Computed values

Crystal  Symmetry  System  Method  Remark  Net p spin on the atom (in its PAW sphere) [electrons]
monoclinic HfO2  P21/c  vanadium (V, which isn't a vacancy) on Hf's site, charge +2, spin 1/2, about C1 symmetry, nucleus: O with 1 V at 1.87 Å and 3 Hf at 2.29 to 2.78 Å, 2.44 Å from the atom with the most spin  HSE06  a lower, rearranged state exists  0.089
HfZrO4  Pc  Zn on Hf's site, polar orthorhombic phase, Hf and Zr in alternate (001) planes, charge -1, spin 1/2, about C1 symmetry, nucleus: O with 2 Hf at 2.02 to 2.22 Å and 1 Zr at 2.17 Å, 2.59 Å from the atom with the most spin  HSE06  this charge is never the stable one  0.065
monoclinic zirconia  -  substitutional Os on the Zr site ($\mathrm{Os_{Zr}}$), charge 0, spin 1, about C1 symmetry, nucleus: O with 1 Os at 1.92 Å and 2 Zr at 2.08 to 2.22 Å, 1.92 Å from the atom with the most spin  HSE06  -  0.097
theta-alumina  -  substitutional Si on the Al site ($\mathrm{Si_{Al}}$), charge 0, spin 1/2, on the Al site with 4 O at a mean 1.77 Å, about C1 symmetry, nucleus: O with 1 Si at 1.69 Å and 2 Al at 1.88 to 1.92 Å, 1.69 Å from the atom with the most spin  HSE06  this charge is never the stable one  0.041
GaN (gallium nitride)  -  F-Li pair ($\mathrm{F_{i}}$–$\mathrm{Li_{Ga}}$), charge -2, spin 1/2, about Cs symmetry, nucleus: N with 4 Ga at 1.93 to 1.98 Å, 2.84 Å from the atom with the most spin, mean of 2 alike  HSE06  -  0.013
β-Ga2O3  C2/m  Al on Ga's site next to Be on Ga's site, charge +1, spin 1, on the Ga site with 4 O at a mean 1.84 Å and the Ga site with 6 O at a mean 2.00 Å, about C1 symmetry, nucleus: O with 1 Be at 1.73 Å and 2 Ga at 1.93 to 2.13 Å, 2.67 Å from the atom with the most spin  HSE06  -  0.618